Q: What does PBEsol give for a neutral Hf-on-vanadium antisite defect (Hf<sub>V</sub>) in monoclinic ordered Hf<sub>0.5</sub>Ti<sub>0.5</sub>V<sub>4</sub>Si<sub>3</sub> (C2) (supercell of 32 atoms)?
A: The density of states within about 0.4 eV of the Fermi energy is 0.776 states/eV per atom.

Q: What does MACE-MPA-0+D3(BJ) (machine-learned potential) give for B on the C site (BC) in trigonal Ag<sub>3</sub>NaK<sub>2</sub>C<sub>6</sub>N<sub>6</sub> (P-31m) (substitution level 1/12)?
A: The substitutional energy is 1.09 eV.

Q: What does r2SCAN+SOC give for Hf on the Ti site (HfTi) (6-fold site) in Ti<sub>4</sub>C<sub>3</sub>Ge MAX phase (with 12.5% hafnium)?
A: The density of states within about 0.4 eV of the Fermi energy is 0.273 states/eV per atom.

Task: estimate the r2SCAN+D3(BJ) result for Sb on the Hf site (SbHf) (site 2 of 2) in trigonal SnTaHf<sub>2</sub>S<sub>8</sub> (P3m1) (substitution level 1/8).
Answer: unit cell dimension a 3.584 Å, c 23.57 Å, mean dopant-site bond length (CN = 6) 2.573 Å and volume change per atom 0.601 %